| compound | space group | method | remark | photon energy at which absorption reaches 1 per μm [eV] |
|---|---|---|---|---|
| ZnSe2O5 (zinc diselenite) | #60 | r2SCAN with independent particles and HSE06's gap, where absorption reaches 1 per μm | 0.31 eV above the gap | 4.72 |